First-principles data

[a learned potential, at 300 K with vibrations, on a structure that the potential relaxed and DFT didn't] PtKRbC2 (P21/m, monoclinic): volume at 300 K from a machine-learned potential including vibrational effects = 24.90 Å³/atom
[a learned potential, at 300 K with vibrations, on a structure that the potential relaxed and DFT didn't] SnHf14 (R-3, rhombohedral): volume at 300 K from a machine-learned potential including vibrational effects = 22.41 Å³/atom
[a learned potential, at 300 K with vibrations, on a structure that the potential relaxed and DFT didn't] BeB2C2 (Cc, monoclinic): volume at 300 K from a machine-learned potential including vibrational effects = 7.90 Å³/atom
[a learned potential, at 300 K with vibrations, on a structure that the potential relaxed and DFT didn't] Cs5I4Br (R-3m, rhombohedral): volume at 300 K from a machine-learned potential including vibrational effects = 46.03 Å³/atom
[a learned potential, at 300 K with vibrations, on a structure that the potential relaxed and DFT didn't] WSm2SiO8 (I-4m2, tetragonal): volume at 300 K from a machine-learned potential including vibrational effects = 13.95 Å³/atom
[a learned potential, at 300 K with vibrations, on a structure that the potential relaxed and DFT didn't] AgGaI4 (I-4): volume at 300 K from a machine-learned potential including vibrational effects = 38.70 Å³/atom
[a learned potential, at 300 K with vibrations, on a structure that the potential relaxed and DFT didn't] Y2CaTe4 (C2/m, monoclinic): volume at 300 K from a machine-learned potential including vibrational effects = 34.23 Å³/atom